Calculated properties

A Mo atom (in ClMoO2; bonded to 2 O and Cl, and to 2 Cu of the surface) of the adsorbed product of the step MoO2Cl2 → MoO2Cl* + Cl* on pristine Cu(110) (coverage 0.93 per nm²) was studied in RPBE ΔSCF on r2SCAN+rVV10 geometries (remark: its lab check passed, but had no case like this; not fully relaxed in its magnetic state; its calibration, in a metal, may not carry over; the product may have lower forms; less sure for a transition metal in a compound), where its E_B(Mo 3d5/2) (E_F = 0, calibrated to one experimental line) equals 228.93 eV. A surface Mo atom (bonded to 10 Mo, and to 2 C of the adsorbate; 0.1 Å above the adsorbate-free surface's top heavy atom; one of 2 alike) beside intact adsorbed SiPh(OMe)3 on pristine Mo(110) (coverage 0.65 per nm²) was studied in PBEsol ΔSCF on r2SCAN+rVV10 geometries (remark: its lab check passed, but had no case like this), where its E_B(Mo 3d5/2) (E_F = 0, calibrated to one experimental line) equals 227.74 eV and its molybdenum 3d5/2 core-electron binding energy shift (ΔCEBE) from the same level in the substrate equals -0.16 eV. A Mo atom (bonded to 5 Cl, and to O of the surface) of intact adsorbed MoCl5 on TMS-functionalized α-cristobalite SiO2(101) with 2.4 O-TMS and 2.4 OH per nm² (coverage 0.61 per nm²) was studied in HSE06 ΔSCF on r2SCAN+rVV10 geometries (remark: its lab check passed, but had no case like this; one of several forms of this termination; its calibration, in a metal, may not carry over; less sure, as electrons probably drifted into a level that the hole pulls down; about the mean of a spin-split line; functionals disagree widely; less sure for a transition metal in a compound), where its Mo 3d5/2 core-level binding energy (CLBE, from the surface's pre-adsorption vacuum level, aligned to one measured peak) equals 238.05 eV. Within PBEsol ΔSCF on r2SCAN+rVV10 geometries, a Mo atom (in F4Mo; bonded to 4 F, and to 2 O of the surface) of the adsorbed product of the step O-H* + O-MoF5* → (O)2MoF4* + HF (earlier: MoF6 binds at O-H and loses F as HF) on amorphous InGaZnO4 with 6.9 OH per nm² (coverage 0.86 per nm²) (remark: its lab check passed, but had no case like this; one small patch, and a learned potential made the glass; the surface is metastable, as it has a lower form; its calibration, in a metal, may not carry over; the product may have lower forms; less sure, as electrons probably drifted into a level that the hole pulls down; functionals disagree widely; less sure for a transition metal in a compound) is found to have a Mo 3d5/2 core-level binding energy (CLBE, from the surface's pre-adsorption vacuum level, aligned to one measured peak) of 237.90 eV. Within HSE06 ΔSCF on r2SCAN+rVV10 geometries, a Mo atom (in ClMoO2; bonded to 2 O and Cl, and to As of the surface) of the adsorbed product of the step MoO2Cl2 → MoO2Cl* + Cl* on bare, unpassivated (110) InAs (coverage 0.64 per nm²) (remark: its lab check passed, but had no case like this; its calibration, in a metal, may not carry over; the product may have lower forms; less sure, as electrons probably drifted into a level that the hole pulls down; functionals disagree widely; less sure for a transition metal in a compound) is found to have a Mo 3d5/2 core-level binding energy (CLBE, from the surface's pre-adsorption vacuum level, aligned to one measured peak) of 236.29 eV. A Mo atom (bonded to 1 C at 2.18 Å, 1 O at 2.47 Å and 6 Mo at 2.54 to 3.19 Å; bonded to the added C; in the electrode's outer plane) at interstitial C (in the electrode's outer plane) in a stack of a-Al2O3 between two Mo(110) contacts (6.2 extra O/nm²) was studied in PBEsol ΔSCF on r2SCAN geometries (remark: atoms' shifts narrowly missed their lab check; one small model of the interface; the stack has a lower, rebuilt form; includes a wider rearrangement of the stack), where its Mo 3d5/2 core-electron binding energy (CEBE) from the Fermi level, with one-line calibration to experiment equals 228.08 eV, its Mo 3d core-level shift relative to the mean binding energy inside the defect-free electrode equals -0.04 eV, its Mo 3d initial-state shift with respect to the average binding energy in the electrode interior of the defect-free stack equals 0.08 eV and its ΔE_B(Mo 3d), final-state component, with zero at the mean line inside the electrode of the defect-free stack equals -0.12 eV. A Mo atom (bonded to 2 O and 2 Cl, and to 2 O of the surface) of intact adsorbed MoO2Cl2 on AlN(10-10) fully covered with Al-OH and N-H groups (one OH per top Al, one H per top N) (coverage 1.08 per nm²) was studied in HSE06 ΔSCF on r2SCAN+rVV10 geometries (remark: its lab check passed, but had no case like this; the surface is metastable, as it has a lower form; its calibration, in a metal, may not carry over; less sure, as electrons probably drifted into a level that the hole pulls down; functionals disagree widely; less sure for a transition metal in a compound), where its Mo 3d5/2 core-level binding energy (CLBE, from the surface's pre-adsorption vacuum level, aligned to one measured peak) equals 238.04 eV. A Mo atom (bonded to 2 O and 2 Cl, and to Ge of the surface) of intact adsorbed MoO2Cl2 on adsorbate-free (100) surface of Si0.5Ge0.5 with p(2×2)-ordered tilted dimers (coverage 0.82 per nm²) was studied in HSE06 ΔSCF on r2SCAN+rVV10 geometries (remark: its lab check passed, but had no case like this; one random arrangement of the alloy; its calibration, in a metal, may not carry over; at best metastable, as a reacted form is lower; less sure, as electrons probably drifted into a level that the hole pulls down; less sure for a transition metal in a compound), where its Mo 3d5/2 core-level binding energy (CLBE, from the surface's pre-adsorption vacuum level, aligned to one measured peak) equals 235.99 eV.